First-principles data

PBE0@PBE run on CsCNS (#62), (100) facet, film 4.0 angstroms in thickness finished: calculated lowest direct bandgap = 5.905 eV
DFT-HSE06 run on KI, thin (001)-oriented layer, approximately 10 Å thick, with Na on the outermost K sites finished: calculated lowest direct bandgap = 4.496 eV